PET-OMat-S (machine-learned potential) gives V_Ir^0 in tetragonal BaCaIr2N2 in #115 (relative to the pure elements, supercell of 24 atoms) a formation energy of 1.5 eV.

GGA-PBEsol gives the (11-20) surface of In4NP3 in P3m1 (4.0 Å film) a surface energy of 0.4 J/m².

GGA-PBEsol predicts that Ge_As in orthorhombic In3AsSSe2 in #31 (1 out of 4) has a substitution energy of 1.0 eV.

r²SCAN predicts that Sc3Pd2AlGa3 in P-6 (remark: doubtful) has a lattice constant a of 7.268 Å and a lattice constant c of 3.434 Å.